DFT results

1. silicon- and titanium-codoped HfO2, space group Pbcn (No. 60), cation-site fractions 6.25% Si and 6.25% Ti, fully relaxed, single Hf28Si2Ti2O64 SQS: DFT (PBEsol) (remark: not checked against measurements; the polar phase is strongly distorted) relative energy with respect to the ferroelectric Pca2_1 phase 15.7 meV per formula unit
2. tetragonal (P42/nmc) HfO2 with Ba on 3.12% of the cation sites and Ta on 6.25% of the cation sites, stress-free, one quasi-random Hf29Ta2BaO64 cell: DFT (PBEsol) (remark: the same calculation in r2SCAN+rVV10 missed its lab check; the tetragonal cell is distorted, and is tetragonal only on average) relative energy with respect to the ferroelectric Pca2_1 phase 42.5 meV per formula unit
3. barium- and niobium-codoped ZrO2, space group Pbcn (No. 60), cation-site fractions 6.25% Ba and 12.5% Nb, fully relaxed, single Zr26Nb4Ba2O64 SQS: DFT (r2SCAN) (remark: not checked against measurements) relative energy with respect to the ferroelectric Pca2_1 phase -11.6 meV per formula unit
4. tetragonal (P42/nmc) HfO2 with Mg on 6.25% of the cation sites and W on 6.25% of the cation sites, stress-free, one quasi-random Hf28Mg2W2O64 cell: DFT (LDA) (remark: the same calculation in r2SCAN+rVV10 missed its lab check; the tetragonal cell is distorted, and is tetragonal only on average) relative energy with respect to the ferroelectric Pca2_1 phase 42.0 meV per formula unit
5. tetragonal (P42/nmc) ZrO2 co-doped with 3.12 at.% Si and 3.12 at.% Sn (cation basis), fully relaxed, single Zr30SiSnO64 SQS: DFT (LDA) (remark: the same calculation in r2SCAN+rVV10 missed its lab check) relative energy with respect to the ferroelectric Pca2_1 phase -28.7 meV per formula unit
6. antipolar Pbca phase of Hf0.5Zr0.5O2 with 6.25% of the cations replaced by Al, another 6.25% by Gd and 3.12% of the O atoms removed for charge compensation, fully relaxed, single Hf14Zr14Al2Gd2O62 SQS: DFT (PBEsol) (remark: not checked against measurements) relative energy with respect to the ferroelectric Pca2_1 phase -15.2 meV per formula unit
7. tetragonal (P42/nmc) Hf0.5Zr0.5O2 with La on 3.12% of the cation sites and F on 1.56% of the anion sites, stress-free, one quasi-random Zr16Hf15LaO63F cell: DFT (r2SCAN) (remark: the same calculation in r2SCAN+rVV10 missed its lab check) relative energy with respect to the ferroelectric Pca2_1 phase 51.4 meV per formula unit
8. tetragonal (P42/nmc) Hf0.5Zr0.5O2 with Tm on 6.25% of the cation sites and compensating vacancies on 1.56% of the O sites, stress-free, one quasi-random Hf15Zr15Tm2O63 cell: HSE06 on r2SCAN+rVV10 geometries (remark: the same calculation in r2SCAN+rVV10 missed its lab check) relative energy with respect to the ferroelectric Pca2_1 phase 23.8 meV per formula unit